| Formula | Space group | Theory | Result |
|---|---|---|---|
| FrKPo4 | P4/mmm | r2SCAN+rVV10 | electric field gradient (EFG) Vzz at francium nuclei -24.8 ×10²¹ V/m²; quadrupole asymmetry parameter for francium 0.00; electric field gradient (EFG) Vzz at potassium nuclei -1.12 ×10²¹ V/m²; quadrupole asymmetry parameter for potassium 0.00; magnitude of e²qQ/h at the K site 1.63 MHz; highest-frequency K NQR line 0.816 MHz |
| CaLaMg14 | No. 187 | r2SCAN meta-GGA | electric field gradient (EFG) Vzz at calcium nuclei 1.18 ×10²¹ V/m²; quadrupole asymmetry parameter for calcium 0.00; magnitude of e²qQ/h at the Ca site 1.17 MHz; highest-frequency Ca NQR line 0.250 MHz; electric field gradient (EFG) Vzz at lanthanum nuclei 3.83 ×10²¹ V/m²; quadrupole asymmetry parameter for lanthanum 0.00 |
| BaPdF5 | No. 2 | r2SCAN meta-GGA | electric field gradient (EFG) Vzz at barium nuclei -4.19 ×10²¹ V/m²; quadrupole asymmetry parameter for barium 0.70; magnitude of e²qQ/h at the Ba site 23.9 MHz; highest-frequency Ba NQR line 12.9 MHz |
| Hf2Cd | No. 139 | r2SCAN meta-GGA | electric field gradient (EFG) Vzz at hafnium nuclei -0.92 ×10²¹ V/m²; quadrupole asymmetry parameter for hafnium 0.00; magnitude of e²qQ/h at the Hf site 74.7 MHz; highest-frequency Hf NQR line 16.0 MHz; electric field gradient (EFG) Vzz at cadmium nuclei -12.0 ×10²¹ V/m²; quadrupole asymmetry parameter for cadmium 0.00 |
| Sc6Sb3As2Se | No. 12 | r2SCAN meta-GGA | electric field gradient (EFG) Vzz at arsenic nuclei -0.56 ×10²¹ V/m²; quadrupole asymmetry parameter for arsenic 0.06; magnitude of e²qQ/h at the As site 4.18 MHz; highest-frequency As NQR line 2.09 MHz; electric field gradient (EFG) Vzz at selenium nuclei -2.02 ×10²¹ V/m²; quadrupole asymmetry parameter for selenium 0.28 |
| BaSrIn2Cl6 | No. 146 | r2SCAN+rVV10 | electric field gradient (EFG) Vzz at barium nuclei 6.86 ×10²¹ V/m²; quadrupole asymmetry parameter for barium 0.00; magnitude of e²qQ/h at the Ba site 39.1 MHz; highest-frequency Ba NQR line 19.6 MHz; electric field gradient (EFG) Vzz at strontium nuclei 3.98 ×10²¹ V/m²; quadrupole asymmetry parameter for strontium 0.00 |
| AmClF | No. 129 | r2SCAN meta-GGA | electric field gradient (EFG) Vzz at chlorine nuclei -1.61 ×10²¹ V/m²; quadrupole asymmetry parameter for chlorine 0.02; magnitude of e²qQ/h at the Cl site 3.18 MHz; highest-frequency Cl NQR line 1.59 MHz; electric field gradient (EFG) Vzz at fluorine nuclei 0.61 ×10²¹ V/m²; quadrupole asymmetry parameter for fluorine 0.04 |
| SrPtSn2 | No. 11 | r2SCAN meta-GGA | electric field gradient (EFG) Vzz at strontium nuclei 3.07 ×10²¹ V/m²; quadrupole asymmetry parameter for strontium 0.24; magnitude of e²qQ/h at the Sr site 22.7 MHz; highest-frequency Sr NQR line 3.76 MHz |
| LaAuGe2 | No. 63 | r2SCAN meta-GGA | electric field gradient (EFG) Vzz at lanthanum nuclei 2.70 ×10²¹ V/m²; quadrupole asymmetry parameter for lanthanum 0.29; magnitude of e²qQ/h at the La site 13.5 MHz; highest-frequency La NQR line 2.86 MHz |
| Cr3GeN | No. 115 | r2SCAN meta-GGA | electric field gradient (EFG) Vzz at germanium nuclei 2.48 ×10²¹ V/m²; quadrupole asymmetry parameter for germanium 0.00; magnitude of e²qQ/h at the Ge site 11.8 MHz; highest-frequency Ge NQR line 1.96 MHz; electric field gradient (EFG) Vzz at nitrogen nuclei -0.51 ×10²¹ V/m²; quadrupole asymmetry parameter for nitrogen 0.00 |
| Tl2CrSnF6 | No. 59 | r2SCAN+U | electric field gradient (EFG) Vzz at thallium nuclei -6.49 ×10²¹ V/m²; quadrupole asymmetry parameter for thallium 0.25; electric field gradient (EFG) Vzz at chromium nuclei -4.36 ×10²¹ V/m²; quadrupole asymmetry parameter for chromium 0.40; magnitude of e²qQ/h at the Cr site 15.8 MHz; highest-frequency Cr NQR line 8.11 MHz |
| La2AgZn3Ga4 | P-4m2 | r2SCAN meta-GGA | electric field gradient (EFG) Vzz at lanthanum nuclei 5.25 ×10²¹ V/m²; quadrupole asymmetry parameter for lanthanum 0.35; magnitude of e²qQ/h at the La site 26.1 MHz; highest-frequency La NQR line 5.53 MHz; electric field gradient (EFG) Vzz at silver nuclei -3.81 ×10²¹ V/m²; quadrupole asymmetry parameter for silver 0.00 |
| Ni2ZnAl2 | No. 164 | r2SCAN meta-GGA | electric field gradient (EFG) Vzz at nickel nuclei -0.77 ×10²¹ V/m²; quadrupole asymmetry parameter for nickel 0.00; magnitude of e²qQ/h at the Ni site 3.03 MHz; highest-frequency Ni NQR line 1.51 MHz; electric field gradient (EFG) Vzz at zinc nuclei 7.54 ×10²¹ V/m²; quadrupole asymmetry parameter for zinc 0.00 |
| AcSiBO5 | P3121 | r2SCAN meta-GGA | electric field gradient (EFG) Vzz at actinium nuclei -40.8 ×10²¹ V/m²; quadrupole asymmetry parameter for actinium 0.18; electric field gradient (EFG) Vzz at silicon nuclei 4.10 ×10²¹ V/m²; quadrupole asymmetry parameter for silicon 0.96; electric field gradient (EFG) Vzz at boron nuclei 0.46 ×10²¹ V/m²; quadrupole asymmetry parameter for boron 0.67 |
| C6H12N2O2S | P-1 | r2SCAN+rVV10 | electric field gradient (EFG) Vzz at sulfur nuclei 21.8 ×10²¹ V/m²; quadrupole asymmetry parameter for sulfur 0.46; magnitude of e²qQ/h at the S site 36.5 MHz; highest-frequency S NQR line 18.9 MHz |
| PuBr2Cl4 | No. 12 | r2SCAN+rVV10 | electric field gradient (EFG) Vzz at bromine nuclei 104 ×10²¹ V/m²; quadrupole asymmetry parameter for bromine 0.06; magnitude of e²qQ/h at the Br site 774 MHz; highest-frequency Br NQR line 387 MHz |